Calculations on Ta3Nb2VN6 in Pm with PET-OMat-S (machine-learned potential) yield a lowest optical phonon at the zone centre (negative if imaginary) of 148.7 cm⁻¹.
Calculations on a sheet of Ba3SnO4 (+2% uniaxial strain along a shortest lattice vector) with PBEsol yield a calculated smallest direct gap of 1.028 eV.
Calculations on CdZn4S3Se2 in R3m with r2SCAN+D4 yield a volume of 21.7 Å³/atom.
With PBE, we obtain for lutetium orthoaluminate in R3m (-3% biaxial strain in the (0001) plane, other dimensions held) an energy relative to the unstrained cell of 27.95 meV/atom and a mean in-plane stress, positive in tension of -13.34 GPa.
With PBE, we obtain for Sn2CSi in R3m (+1% biaxial strain in the (0001) plane, other dimensions held) a mean distance to the nearest neighbour of 2.182 Å, a shortest distance from Si to its first shell of neighbours of 1.899 Å and a longest distance from Si to its first shell of neighbours of 1.899 Å.
With rev-vdW-DF2, we obtain for Sn4S2SeTe in Pm an electron effective mass of 0.22 m_e.
With GW (G₀W₀@PBE), we obtain for La2Cl3Br3 in Pm (remark: doubtful) a calculated band gap of 7.76 eV.
Calculations on BAlPSb in P3m1 with MACE-MPA-0 (machine-learned potential) yield a volume of 17.7 Å³/atom.